{"formula": "Ca2Mg3Y", "sg": "P4/mmm", "case": "Zn_Mg (14-fold site), 1/12 substitution", "xc": "GAM", "average DOS within approximately ±0.4 eV of the Fermi level [states/eV per atom]": 0.894}